First-principles data

Crystal, Case, Theory, Remark, "lg(k_rev/s⁻¹) at 300 °C, site-normalised, unit coverages"
H loss from SiH3CH3* to give SiH2CH3* and H* on the Si-terminated (110) facet of Mo3Si already carrying 11.1 C adatoms per nm², 1.35 nm² cell, harmonic transition-state theory on rev-vdW-DF2, this method missed its lab check on clean surfaces' barriers; the surface itself rearranges; the layer rearranges into a lower form than its reference; the layer has a lower arrangement that the search missed; counts from the reactant's rearranged layer; may include a further rebuilding of the surface, 2.6